formula, space group, system, theory, remark, result
"amorphous multicomponent oxide with In, Ga and Zn cations in a mole ratio of 2:3:1", -, "Ga atom (bonded to 4 O; to 5 O without the defect; 2.26 Å from the defect) at an O vacancy (charge +2; the missing O was bonded to 1 In and 2 Ga; nearest metals In at 2.2 Å, Ga at 2.2 Å, Ga at 2.3 Å, In at 3.4 Å and Zn at 3.4 Å)", r2SCAN meta-GGA, "not checked against measurements; a learned potential made the glass; without the cell's charged background, about 0.2 eV higher per unit of positive charge; with the core hole its sign may differ", initial-state Ga 1s binding-energy shift (relative to its element's mean in the defect-free film) -0.18 eV; initial-state Ga 1s binding-energy shift (relative to the same atom without the defect) 0.33 eV
alpha-Al2O3, R-3c, "O interstitial, charge +1, spin 1/2, about C1 symmetry, nucleus: O with 1 O at 1.33 Å and 1 Al at 1.76 Å, part of the defect and with the most spin", HSE06 hybrid DFT, -, net p spin on the atom (in its PAW sphere) 0.506 electrons